First-principles data

* IrCoSi2 (P21): PET-OMat-S (machine-learned potential) bulk modulus B 234 GPa